Computed values

[MS1] Pd4CuIn3 (P4/mmm): average DOS within approximately ±0.2 eV of the Fermi level = 0.346 states/eV per atom
[HSE06 hybrid DFT] CuAu₂Si (P4/mmm): average DOS within approximately ±0.2 eV of the Fermi level = 0.259 states/eV per atom, avg. Fermi velocity vF = 10.36 10⁵ m/s
[SG4] titanium (P6/mmm), +2.4% uniaxial strain along [1-100], other dimensions held (remark: doubtful: the average over energy may be far from the value at the Fermi level itself, and can even change the other way): average DOS within approximately ±0.2 eV of the Fermi level = 0.990 states/eV per atom
[r2SCAN-L] Al₃ZnSc₂ (R3̄m), +1.5% biaxial strain in the (0001) plane, other dimensions held: average DOS within approximately ±0.2 eV of the Fermi level = 0.713 states/eV per atom, strain energy per atom = 4.942 meV atom⁻¹, average of the two in-plane principal stresses (tension taken as positive) = 3.348 GPa
[GGA-PBEsol] Sc₂AsS (R3̄m): average DOS within approximately ±0.2 eV of the Fermi level = 0.372 states/eV per atom, avg. Fermi velocity vF = 6.228 10⁵ m/s, polycrystalline shear modulus in the Voigt-Reuss-Hill approximation = 64.30 GPa, Hill-averaged Young's modulus = 158.5 GPa, C11 = 179.0 GPa, C12 = 49.35 GPa
[r2SCAN+SOC] TaHf₃O (Pm3̄m), +1.5% uniaxial strain along [110]: average DOS within approximately ±0.2 eV of the Fermi level = 0.441 states/eV per atom, strain energy per atom = 2.810 meV atom⁻¹, uniaxial stress (+ tensile, − compressive) = 3.422 GPa
[r2SCAN meta-GGA] ordered HgSn₀.₅Ge₀.₅Sb₂ (I4̄): average DOS within approximately ±0.2 eV of the Fermi level = 0.038 states/eV per atom
[r2SCAN+rVV10] GaNiPdTi (F4̄3m): average DOS within approximately ±0.2 eV of the Fermi level = 0.781 states/eV per atom, avg. Fermi velocity vF = 3.028 10⁵ m/s
[DFT-LDA] IrRuLaB₂ (I4̄m2): average DOS within approximately ±0.2 eV of the Fermi level = 0.266 states/eV per atom
[r2SCAN+SOC] iridium monosilicide (P2₁/c): average DOS within approximately ±0.2 eV of the Fermi level = 0.091 states/eV per atom
[WC] L12 AgPt₃ (Pm3̄m), +1.6% uniaxial strain along [001], other dimensions held (remark: doubtful): average DOS within approximately ±0.2 eV of the Fermi level = 0.963 states/eV per atom
[r2SCAN meta-GGA] AgTaCu2 (P-6m2): average DOS within approximately ±0.2 eV of the Fermi level = 0.508 states/eV per atom, avg. Fermi velocity vF = 5.646 10⁵ m/s, free-carrier plasma energy averaged over all directions = 5.966 eV, bare in-plane plasma frequency ωp,ab = 6.543 eV, Drude plasma energy ħω_p along the c axis = 4.601 eV, directionally averaged resistivity–mean free path product = 9.530 10⁻¹⁶ Ω m²
[optB86b-vdW+U] IrLaSi₃ (I4mm): average DOS within approximately ±0.2 eV of the Fermi level = 0.328 states/eV per atom
[rSCAN] L12 Ni3Ge (Pm-3m), -3% biaxial strain in the (111) plane (remark: doubtful: the average over energy may be far from the value at the Fermi level itself, and can even change the other way): average DOS within approximately ±0.2 eV of the Fermi level = 0.541 states/eV per atom
[LDA (VWN)] In₂ZnZr (P4/mmm), at 1.5 GPa: average DOS within approximately ±0.2 eV of the Fermi level = 0.276 states/eV per atom, avg. Fermi velocity vF = 8.145 10⁵ m/s
[TPSS] Ga₂PtRh₃ (P2/m), +1% biaxial strain in the (001) plane: average DOS within approximately ±0.2 eV of the Fermi level = 0.707 states/eV per atom